monoclinic MgH4O2I2 (C2/m, monoclinic), sulfur substituting for iodine (SI), 1 in 6 by r²SCAN+D3(BJ) (remark: doubtful: it includes the strain energy of another functional's geometry) -> substitution energy 2.16 eV
monoclinic ordered In0.2Al0.2Ga0.6Sb (Cm, monoclinic) by HSE06 -> mean electron mass 0.04 m_e